formula; space group; system; method; remark; E_vac − E_CBM [eV]
NbSe2I2; C2/m; 2D form, number of layers: 1; rev-vdW-DF2; -; 4.32
Rb2RuCl5Br; I4mm; (100) surface, 7.0 Å film; DFT-r2SCAN; -; 5.69
Bi2AsS2; C2/m; (010) surface plane, 8.1 Å thick layer; HISS; -; 5.32
CsKPdH4; I-4m2; (100) surface plane, 9.1 Å thick layer; r2SCAN+D3(BJ)-ATM; -; 1.55
Cd2ZnSSe2; Cmc2_1; (110) surface plane, 18.6 Å thick layer; DFT-r2SCAN; -; 4.55
NaPSe3; P-1; (100) surface, 17.6 Å film; DFT-r2SCAN; -; 4.23
InGa4As4Sb; Cm; (010) surface plane, 4.1 Å thick layer; DFT-PBEsol; -; 3.77
B4PAs2Sb; R3m; (11-20) surface plane, 8.5 Å thick layer; MVS; -; 4.68
Pb3Sn2SeTe4; Imm2; (100) surface, 8.9 Å film; DFT-PBEsol; -; 3.96
PbZnTe2; R3m; 2D form, number of layers: 1; DFT (LDA); doubtful; 4.59
SrMgSn; Pnma; (001) surface, 4.4 Å film; DFT-HSE06; -; 1.90
ordered SnS1.5Se0.5; Cm; 2D form, layer count 2; DFT (LDA); doubtful; 5.73